Calculated properties

* Ga-site vacancy close to the Al₂SiO₅/GaN(0001) interface, 4.1-Å depth in GaN relative to interface 2, (0001̄) (N-polar) GaN face adjoining Al₂SiO₅, bonded to 4 N atoms: r2SCAN (remark: one site in one model; a metastable level in HSE06; the same calculation in HSE06 missed its lab check) transition level above valence band of GaN (+1/0) 0.49 eV